Mo (molybdenum) [#229], self-supporting film (orientation (111), thickness 0.73 nm), 8 layers of atoms, upper face decorated with ordered fluorine adatoms (5.8 nm⁻²), J ∥ [1-21], T = 300 K by PBEsol on rescaled r²SCAN geometries (remark: not checked against measurements) -> ballistic-limit G/W 5.78 G₀/nm, ballistic conductance normalised to cross-sectional area 0.620 ×10¹⁵ S/m², ballistic conductance per area normalized to the bulk value 0.485, bulk-normalized conductivity (CRTA, same τ as bulk) 0.150, ballistic conductance normalised by that of the bare film for the same transport direction 0.811
Ir (iridium) [#225], self-supporting film (orientation (100), thickness 0.96 nm), thickness 5 ML, temperature 300 K, current direction [001] by PBEsol + non-self-consistent spin-orbit coupling on rescaled r²SCAN geometries (remark: not checked against measurements) -> Sharvin conductance per unit width with E_F shifted by -0.2 eV 20.3 G₀/nm, Sharvin conductance per unit width with E_F shifted by -0.1 eV 19.2 G₀/nm, Sharvin conductance per unit width with E_F shifted by +0.1 eV 18.9 G₀/nm, Sharvin conductance per unit width with E_F shifted by +0.2 eV 18.3 G₀/nm
RhAl (rhodium aluminide) [#221], self-supporting film (orientation (110), thickness 2.95 nm), thickness 14 ML, temperature 300 K, current direction [001] by PBEsol + non-self-consistent spin-orbit coupling on rescaled r²SCAN geometries (remark: not checked against measurements) -> ballistic-limit G/W 19.1 G₀/nm, ballistic conductance normalised to cross-sectional area 0.502 ×10¹⁵ S/m², ballistic conductance per area normalized to the bulk value 1.05, bulk-normalized conductivity (CRTA, same τ as bulk) 0.893
NiAl (nickel monoaluminide) [#221], self-supporting film (orientation (100), thickness 3 nm), thickness 21 atomic layers, two Al-terminated surfaces, T = 300 K, I ∥ [011] by RPBE on rescaled r²SCAN geometries (remark: not checked against measurements) -> ballistic-limit G/W 38.9 G₀/nm, ballistic conductance normalised to cross-sectional area 0.984 ×10¹⁵ S/m², ballistic conductance per area normalized to the bulk value 0.987, bulk-normalized conductivity (CRTA, same τ as bulk) 0.968